Task: estimate the r²SCAN+rVV10 result for SnF$_4$ adsorbate on the (101) surface of α-cristobalite SiO$_2$ with a single silanol coverage of 4.9 per nm² (intact molecule, surface coverage 0.61 nm^-2) (remark: this method missed its lab check).
Answer: adsorption energy, negative when adsorption is favourable -1.72 eV

Q: What does DFT (r2SCAN) give for W at the Σ5 (210)[001] symmetric tilt grain boundary in fcc Rh (substitutional at Rh site, 3.1 solute atoms/nm²)?
A: The min. W-Rh interatomic distance, d$_{min}$ is 2.56 Å, the Bader charge of the W solute is 1.16 e and the extra boundary-normal displacement of the grains compared with the clean boundary (positive = expansion) is 0.03 Å.